First-principles data

Ti3Fe2Ru in P4/mmm, no. 123 was studied in DFT (r2SCAN), where its interband ε2 (3 eV) equals 29 and its interband ε2 (5 eV) equals 13. LaTiTaIr2 in I-4m2, no. 119 was studied in DFT (r2SCAN), where its nearest neighbours (Ta–Ir) equals 2.57 Å, its nearest neighbours (Ti–Ir) equals 2.57 Å and its nearest neighbours (La–Ir) equals 3.39 Å. SmPdGa in Pnma, no. 62 was studied in DFT (r2SCAN), where its mean Bader basin volume (Sm) equals 18.9 Å³, its mean Bader basin volume (Pd) equals 23.5 Å³ and its mean Bader basin volume (Ga) equals 18.5 Å³. Within DFT (r2SCAN), Ag3BrF5 in C2/m, no. 12 is found to have an energy of formation of -1.1 eV/atom. SrAgAl2Si in Imm2, no. 44 was studied in DFT (r2SCAN), where its reflectance (450 nm) equals 55 %, its reflectance (550 nm) equals 47 %, its reflectance (633 nm) equals 47 % and its reflectance (650 nm) equals 47 %. Within DFT (r2SCAN), MnZrSe3 in C2/m, no. 12 is found to have a field gradient Vzz (Mn) of 2.01 ×10²¹ V/m², a field gradient's asymmetry (Mn) of 0.12, a quadrupole coupling size (Mn) of 16.0 MHz, a highest NQR line (Mn) of 4.80 MHz, a field gradient Vzz (Zr) of 1.40 ×10²¹ V/m² and a field gradient's asymmetry (Zr) of 0.18. ScPTe in Pmmn was studied in r2SCAN+rVV10, where its mean interband ε2 from 800 to 2500 nm equals 8.2. KTl2Rh3F12 in R-3m, no. 166 was studied in DFT (r2SCAN), where its energy above hull equals 3 meV/atom, its cohesive energy equals 3.79 eV/atom, its density equals 5.73 g/cm³ and its formation energy with spin-orbit coupling equals -2.002 eV/atom.